Calculated properties

## Zn/Hf co-doped rocksalt AlN with 4.17% Zn and 4.17% Hf on the cation sites, no applied stress, one SQS realization with cell contents Al44Zn2Hf2N48
LDA results
remark: the same calculation in HSE06 missed its lab check
calculated energy gap (counting any defect levels): 2.80 eV

## a-SiO2 (4.1 OH/nm²), (benzene)(1,3-cyclohexadiene)ruthenium adsorbed on a full inhibitor layer of (dimethylamino)trimethylsilane (bound by SiMe3(NMe2) + H* → SiC3H9* + C2H7N; 2.8 per nm²), slab cell with a surface area of 1.45 nm²
r2SCAN+rVV10 results
remark: one patch of a glass that a learned potential made; the slab has a lower form
shortest adsorbate–surface H–O distance (H of the adsorbate, O of the surface): 2.42 Å
elevation of the precursor's Ru above the highest non-hydrogen atom of the undisturbed layer: 1.6 Å
q_Bader of the adsorbed molecule: 0.01 e

## reaction in water in which HF, acting with acetic acid, cleaves the Si–O bond of a Si(OSiH3)F2-OSiH3 cluster used to model SiO2, 1 M pre-complexed etchant, +3 explicit H2O, associative route
PBE0-D3(BJ)/SMD//B3LYP-D4 results
remark: this method missed its lab check
largest free energy barrier at 25 °C measured from the reactants or any preceding minimum: 45.0 kJ mol⁻¹
log10 of the pseudo-first-order Eyring rate constant per bond in s⁻¹ at 25 °C and 1 mol/L preassociated etchant: 4.9

## anatase TiO2:Er,H (1 Er replacing Ti, 1 interstitial H, 8-formula-unit cell), lowest-energy configuration found, relaxed to zero stress, space group Cm
r2SCAN+rVV10 results
remark: not checked against measurements
avg. bond distance for Ti: 1.940 Å
effective coordination number (ECoN) of Ti: 5.7
avg. bond distance for Er: 2.188 Å
effective coordination number (ECoN) of Er: 5.8
avg. bond distance for H: 0.972 Å
effective coordination number (ECoN) of H: 1